Computed values

According to PET-OMAD-S (machine-learned potential), CGe<sub>2</sub>Si<sub>2</sub>Sn (Cm) has a bulk modulus of 88 GPa.
According to DFT-PBEsol, a neutral oxygen vacancy (V<sub>O</sub>) (3-fold site) in CuFeMn<sub>2</sub>O<sub>6</sub> (R3) (supercell of 40 atoms) has a calculated gap between filled and empty levels of 0.000 eV.